Formula; Symmetry; System; observed; Functional; Remark; Result
WC-type NbN; P-6m2; +1.5% biaxial strain in the (0001) plane; -; optB88-vdW; -; density of states within about 0.2 eV of the Fermi energy 0.125 states/eV per atom
Ru3Co2Ga5; R-3m; +1.5% biaxial strain in the (0001) plane; -; SevenNet-0 (machine-learned potential); -; "energy relative to the unstrained structure 4.919 meV atom⁻¹; average in-plane normal stress (+ tensile, − compressive) 3.826 GPa"
CdNd; Pm3̄m; -1% biaxial strain in the (110) plane; -; LAK; -; "density of states within about 0.2 eV of the Fermi energy 2.716 states/eV per atom; average vF 1.547 10⁵ m/s; near-EF spin polarization 76.62 %; maximum spin magnetic moment on a single atom 3.317 μB; energy relative to the unstrained structure -4.310 meV atom⁻¹; average in-plane normal stress (+ tensile, − compressive) -0.674 GPa"
SnZrBa₂O₆; Fm3̄m; -0.75% uniaxial strain along [111]; -; RPBE; doubtful; directional harmonic mean hole mass ⟨1/mh*⟩⁻¹ 1.194 m_0
Zn₂SnCuO₄; C2/m; +1.5% biaxial strain in the (001) plane, other dimensions held; -; PBE; -; "density of states within about 0.2 eV of the Fermi energy 0.217 states/eV per atom; energy relative to the unstrained structure 2.944 meV atom⁻¹; average in-plane normal stress (+ tensile, − compressive) 2.539 GPa"
Ga₃NPAs; Imm2; -; -; PET-OMAD-S (machine-learned potential); -; lowest ω_opt(Γ) (< 0 if imaginary) 74.39 1/cm
VNbO4; Cmmm; -; -; PBE+U; -; net spin moment 0.32 μB per atom
Nb₃Sr₂BaO₉; P4/mmm; -; -; PBEsol; -; "unit-cell edge length a 4.040 Å; c lattice constant 12.12 Å; ρ_calc 6.175 g cm⁻³; average nearest-neighbor distance ⟨dNN⟩ 2.178 Å; minimum distance from Sr to its nearest neighbors 2.815 Å; first-shell Sr bond distance (max.) 2.857 Å"
BaAl2ZrO6; P4/mmm; -; -; PBE; -; E_f -2.80 eV/atom
ordered HgS₀.₅Se₀.₅; Amm2; at 1 GPa; -; rVV10; -; V/N 24.3 Å³ per atom
BiSb₃SeTe₅; R3m; -; -; PBE+D3(BJ); -; E_f -0.17 eV/atom
ordered Cd₀.₅Zn₀.₅Te; R3m; -; -; PET-MAD-S 1.6 (machine-learned potential); -; V/N 31.8 Å³ per atom
Li2GeS3; Cc; -; -; PBEsol+D3(BJ); doubtful; directional harmonic mean hole mass ⟨1/mh*⟩⁻¹ 0.718 m_0
CaTiO3; Pm-3m; -; "a = 3.81 Å (E2_1 (perovskite type), listed as cubic, diffraction); CaTiO3 (perovskite, Pnma): density = 4.05 g/cm³ (synthetic)"; PBE; -; "ρ_calc 3.841 g cm⁻³; average nearest-neighbor distance ⟨dNN⟩ 2.105 Å; unit-cell edge length a 3.888 Å; average nearest-neighbor distance at the 12-coordinate Ca site 2.749 Å"
Ni₂NBr; P3m1; at 20 GPa; -; PBEsol; -; "unit-cell edge length a 3.116 Å; c lattice constant 5.762 Å; ρ_calc 7.240 g cm⁻³; average nearest-neighbor distance ⟨dNN⟩ 1.906 Å; minimum distance from N to its nearest neighbors 1.730 Å; first-shell N bond distance (max.) 1.801 Å"
NbWSSe3; P3m1; -; -; rev-vdW-DF2; -; V/N 20.5 Å³ per atom